Computed values

At the SevenNet-0 (machine-learned potential) level, wurtzite CdTe (uniaxial strain ∥ [1-100]: +0.5%) shows a strain energy of 0.076 meV/atom and a uniaxial normal stress (compression negative) of 0.137 GPa.
According to DFT (PBEsol), Cd2TiSnO6 (R3, No. 146) (under biaxial strain of +1.6% in the (0001) plane, other dimensions fixed) has a strain energy of 6.291 meV/atom and an average of the two in-plane principal stresses (tension taken as positive) of 6.183 GPa.
According to DFT (PBE), NiCuAl (P3m1) (+2.4% biaxial strain in the (10-10) plane) (remark: doubtful: it includes the strain energy of another functional's geometry) has a strain energy of -1.525 meV/atom.
According to rigid-ion Morse (force field), BaSrTi2O6 (Cm, No. 8) (+1% axial strain along [100] at fixed cross-section) (remark: doubtful) has a strain energy of 1.246 meV/atom and a uniaxial normal stress (compression negative) of 3.095 GPa.